DFT results

PET-MAD-S 1.6+D3(BJ) (machine-learned potential) gives InAl3Ga2N6 (P1, #1) a ΔH_mix relative to InGa5N6 (R3) and InAl5N6 (R3) of 3.573 meV atom⁻¹.